[a model fitted to full electron-phonon transport (PBEsol, on bands fitted to HSE06's)] copper magnesium aluminum selenide (CuMg2AlSe4) (No. 82), carriers: electrons: peak directionally averaged thermoelectric power factor for electrons, predicted by a model fit to full matrix elements = 5.5 μW/(cm K²)
[a model fitted to full electron-phonon transport (PBEsol, on bands fitted to HSE06's)] AlGeO3 (P-31m): peak directionally averaged thermoelectric power factor for electrons, predicted by a model fit to full matrix elements = 5.0 μW/(cm K²)
[a model fitted to full electron-phonon transport (PBEsol, on bands fitted to HSE06's, with spin-orbit coupling)] defect chalcopyrite cadmium gallium telluride (remark: not converged): peak directionally averaged thermoelectric power factor for electrons, predicted by a model fit to full matrix elements = 10 μW/(cm K²)
[a model fitted to full electron-phonon transport (PBEsol, on bands fitted to HSE06's, with spin-orbit coupling)] CuZn2AlTe4 (I-4), carriers: electrons (remark: not converged): peak directionally averaged thermoelectric power factor for electrons, predicted by a model fit to full matrix elements = 10 μW/(cm K²)
[a model fitted to full electron-phonon transport (PBEsol, on bands fitted to HSE06's)] CsSmO2 (P63/mmc): peak directionally averaged thermoelectric power factor for electrons, predicted by a model fit to full matrix elements = 5.4 μW/(cm K²)
[a model fitted to full electron-phonon transport (PBEsol, on bands fitted to HSE06's, with spin-orbit coupling)] copper tantalum telluride (No. 215): peak directionally averaged thermoelectric power factor for electrons, predicted by a model fit to full matrix elements = 32 μW/(cm K²)
[a model fitted to full electron-phonon transport (PBEsol, on bands fitted to HSE06's)] SnGe2O6 (No. 136), carriers: electrons: peak directionally averaged thermoelectric power factor for electrons, predicted by a model fit to full matrix elements = 5.2 μW/(cm K²)
[a model fitted to full electron-phonon transport (PBEsol, on bands fitted to HSE06's, with spin-orbit coupling)] mercury beryllium telluride (HgBeTe2) (No. 122) (remark: not converged): peak directionally averaged thermoelectric power factor for electrons, predicted by a model fit to full matrix elements = 8.1 μW/(cm K²)